DFT results

Task: estimate the PET-OMat-S (machine-learned potential) result for Nb2VMoCr8 (space group P-4m2).
Answer: enthalpy of mixing ΔH_mix from the F-43m end members NbVCr4 and NbMoCr4 1.695 meV/atom